Simulation summary

At the DFT-r2SCAN level, BiNiTe (Pmn21) shows an unscreened Drude ħω_p of 4.30 eV, a minimum Drude plasma frequency over polarization directions of 4.01 eV, a lowest-energy plasmon of 17.06 eV, a solar absorptance at zero transmittance of 40 %, a daylight transmission at 10 nm thickness of 18 % and a width of the hyperbolic frequency range of 0.00 eV.
At the DFT-r2SCAN level, LaPdGa (Pnma) shows an absorption cross section per unit volume of a small sphere in water from 400 to 700 nm of 19 μm²/μm³ and an absorption cross section per unit volume of a small sphere in water from 700 to 1350 nm of 5.3 μm²/μm³.
According to r2SCAN+rVV10 shifted to the HSE06 gap, Ag2 Hg1 S4 Sn1 (Pmn2_1, no. 31) has a real part of the refractive index for E ∥ a at 589 nm of 2.63, a refractive index at 589 nm for light polarized along b of 2.80 and a refractive index nc at 589 nm of 2.79.
According to r2SCAN+rVV10, Ba2Mg2As2O (P63/mmc) has a distance between the nearest magnesium and oxygen atoms of 2.00 angstrom, a distance between the nearest barium and oxygen atoms of 2.62 angstrom, a distance between the nearest magnesium and arsenic atoms of 2.71 angstrom and a distance between the nearest barium and arsenic atoms of 3.38 angstrom.